NbTi₃ZrN₅ (I4mm), +1.2% biaxial strain parallel to (001); PBEsol; volume: 10.3 A^3/atom
VPbP₂O₈ (C2/c); PBE+U; volume: 13.6 A^3/atom
Li₃AgSe₂ (R3̄m); r2SCAN (remark: doubtful); volume: 17.5 A^3/atom
InAgPBr (I2₁2₁2₁), pressurized to 2 GPa; LDA; volume: 25.6 A^3/atom
RuSnSr₂O₆ (I4/m); PBEsol; volume: 12.6 A^3/atom
KCuH3 (I4/mcm), +3% biaxial strain in the (001) plane; PET-OMAD-S (machine-learned potential); volume: 11.7 A^3/atom
Co₂Mg₉Ca (P6/mmm); PBE; volume: 22.5 A^3/atom
Nb₃TiO₈ (Immm), -2% biaxial strain parallel to (001); PBEsol; volume: 11.0 A^3/atom
Ga₃P₂As (Imm2); LDA; volume: 20.8 A^3/atom
ordered Cd₀.₂₅Zn₀.₇₅S (P3m1); Stillinger-Weber (force field); volume: 21.0 A^3/atom
Nb₅ZrN₆ (C2/m); MACE-MPA-0 (machine-learned potential); volume: 11.4 A^3/atom
VRh2O6 (P42/mnm); PBE+U; volume: 10.5 A^3/atom